Simulation summary

Q: What does r2SCAN give for monoclinic ordered Sc$_{1.5}$Al$_{1.5}$NO$_{3}$ (C2/m)?
A: The V/N is 10.8 Å^3/atom.

Task: estimate the MACE-MPA-0 (machine-learned potential) result for rhombohedral ordered Mg$_{0.8}$Zn$_{0.2}$S$_{0.2}$Se$_{0.8}$ (R3m).
Answer: Voigt–Reuss–Hill shear modulus 19.19 GPa, VRH-averaged elastic modulus E 51.07 GPa, elastic stiffness constant C$_{11}$ 81.88 GPa, elastic stiffness constant C$_{12}$ 37.45 GPa, elastic stiffness constant C$_{13}$ 31.17 GPa and elastic stiffness constant C$_{33}$ 88.47 GPa